[r²SCAN+rVV10] amorphous Si3N4 with 4.3 NH2 and 4.3 NH per nm², reaction C5HF6O2* + H* → Hhfac at a full inhibitor layer of hexafluoroacetylacetone (enol) (bound by Hhfac + NH2* → C5HO2F6* + NH3; 1.7 per nm²), 1.16 nm² cell (remark: its edge-sharing tetrahedra may be unusually reactive; one patch of a glass that a learned potential made; the slab has a lower form): length of the new N-Si bond in the product = 1.80 angstrom
[r²SCAN+rVV10] (2×1)-reconstructed Si(100) with each dimer capped by one NH2 and one H (NH2 groups all on the same side of the row), reaction Si-H* + aniline → Si-NHPh* + H2, 1.18 nm² surface unit cell: length of the new N-Si bond in the product = 1.76 angstrom
[r²SCAN+rVV10] OH-terminated amorphous SiO2 (4.1 OH nm⁻²), reaction C2H3O2* + NH3 → AcOH + NH2* at a full inhibitor layer of acetic acid (bound by AcOH + OH* → C2H3O2* + H2O; 3.4 per nm²), 1.45 nm² surface unit cell (remark: one patch of a glass that a learned potential made; the slab has a lower form): length of the new N-Si bond in the product = 1.70 angstrom
[r²SCAN+rVV10] hydrogen-covered (000-1) face of 4H-SiC with bilayer-high surface steps, reaction NH3(g) + H* → NH2* + H2(g) (exchange with a surface group; the two bonds swap partners) at a surface Si atom at a step's edge, surface cell area 2.62 nm²: N-Si bond length of the newly formed bond in the product = 1.72 angstrom